{"formula": "0.25 ML O(hcp)/Ru(0001)-(2×2)", "case": "surface Ru atom (bonded to O and 9 Ru, and to Ru of the adsorbate; 1.2 Å below the adsorbate-free surface's top heavy atom; one of 2 alike) beside reacted (benzene)(1,3-cyclohexadiene)ruthenium (split into C6H8Ru (on O and Ru) and C6H6 (with no bond to the surface)), coverage = 0.99/nm2", "xc": "PBEsol ΔSCF on r2SCAN+rVV10 geometries", "remark": "its lab check passed, but had no case like this; other products may be lower", "Ru 3d5/2 core-level binding energy relative to E_F (calibrated against one experimental peak) [eV]": 280.11, "Ru 3d5/2 core-level shift with respect to the substrate line [eV]": 0.12}